Simulation summary

| formula | space group | functional | remark | result |
|---|---|---|---|---|
| SmBiW$_2$O$_9$ | Pnma | revTPSS | 4f levels left out | calculated least direct gap 3.24 eV |
| YAl2 | Fd-3m | vdW-DF2 | - | volume 20.9 Å³ per atom |